Calculated properties

Lu₄Mn₄B₁₃C₃(100) [Pm] by r²SCAN -> γ_surf 2.5 J m-2
Rb₃₁BaAcTi₇O₃₂(010) [P1] by r²SCAN -> γ_surf 0.4 J m-2
Hg₃In₂Te₂O₁₂(111) [Pn3̄] by r2SCAN+rVV10 -> γ_surf 1.2 J m-2
Mn5Co2N [Cmmm], (010) surface by r²SCAN -> γ_surf 1.1 J m-2
TiCoGa₅(113) [P4/mmm], spin-restricted by r2SCAN+rVV10 -> γ_surf 1.4 J m-2
HfN₂(0001) [R3̄m] by r²SCAN -> γ_surf 0.8 J m-2
La₂NTe(001) [P4/nmm] by r²SCAN -> γ_surf 0.3 J m-2
Ca₅Si₂N₆(101̄) [C2/m] by r²SCAN (remark: perhaps lowered by a distortion) -> γ_surf 1.1 J m-2
CoIrP₄(100) [P2₁], spin-restricted by r²SCAN -> γ_surf 1.3 J m-2
CuBe₃(202̄1) [P6₃/mmc] by r²SCAN -> γ_surf 2.0 J m-2
Na₇GdBe₈GaO₄(AsO₄)₇(110) [C2] by r²SCAN -> γ_surf 0.8 J m-2
Sc₄TaC₄(151) [C2/m] by r²SCAN -> γ_surf 1.4 J m-2
Cr₂VBO₆(110) [P2₁/c] by r²SCAN -> γ_surf 1.8 J m-2
CsReSiN₄(0001) [P3̄m1] by r2SCAN+rVV10 -> γ_surf 0.3 J m-2
K₁₀Na₈Ge₁₆O(211) [P1] by r²SCAN -> γ_surf 0.3 J m-2
MnRhPdIn(001) [P2₁/m] by r²SCAN -> γ_surf 1.3 J m-2